Simulation summary

Calculations on MgY2La (space group P4/mmm) with DFT-r2SCAN yield a magnetic moment of 0.00 Bohr magnetons per atom.